compound & case & theory & remark & stable charge across the gap of amorphous InGaZnO4 [e] \\
\hline
near-interface Ge_Ga in an a-Al$_2$O$_3$/a-InGaZnO$_4$ stack & 2.2 Å into the a-InGaZnO$_4$ from interface 1 & r2SCAN meta-GGA & one site in one model; shallow levels aren't counted & 1 \\
missing O atom near the interface of amorphous HfO$_2$ with amorphous InGaZnO$_4$ & 0.0 Å into the a-HfO$_2$ from interface 1 & r2SCAN meta-GGA & one site in one model; shallow levels aren't counted; includes a wider rearrangement of the stack; a lower structure may be missing & 2 \\